crystal; case; functional; remark; result
free pair of neutral fluorine and tin atoms; lowest-energy state found, ratio of the interatomic potential to the unscreened nuclear repulsion; scalar-relativistic r2SCAN; not checked against measurements; "screening function χ at an internuclear separation of 0.2 Å 0.257; screening function χ at an internuclear separation of 0.25 Å 0.198; screening function χ at an internuclear separation of 0.3 Å 0.156; screening function χ at an internuclear separation of 0.35 Å 0.126; screening function χ at an internuclear separation of 0.4 Å 0.104; screening function χ at an internuclear separation of 0.45 Å 0.0852"
Mg and Si co-doped wurtzite AlN (8.33% and 8.33% of cation sites, respectively); (0001) growth plane, +2% biaxial strain, disorder represented by a single quasi-random Al40Mg4Si4N48 supercell; r2SCAN+rVV10; not checked against measurements; "unit-cell dimension a 3.171 Å; lattice constant c 4.920 Å"
clean germanium (001) surface with a 2×1 reconstruction; "reaction PH3(g) → PH2* + H* (dissociative adsorption; PH2 goes to the Ge atom and H to the Sn atom) at the two atoms of one dimer (bare Ge and bare Sn), surface supercell of 2.56 nm²"; r2SCAN+rVV10; -; "interatomic distance of the newly created P-Ge bond in the reaction product 2.34 Å; interatomic distance of the newly created H-Sn bond in the reaction product 1.72 Å"
Cl adlayer on the mixed Si/Ti-terminated Ti5Si3(0001) surface; A = 1.44 nm²; rev-vdW-DF2; not checked against measurements; "E_f per adsorbate at 4.2 nm⁻² (average, referenced to Cl2(g)) -2.92 eV; E_f per adsorbate at 5.6 nm⁻² (average, referenced to Cl2(g)) -2.67 eV; E_f per adsorbate at 6.9 nm⁻² (average, referenced to Cl2(g)) -2.49 eV; E_f per adsorbate at 8.3 nm⁻² (average, referenced to Cl2(g)) -2.33 eV"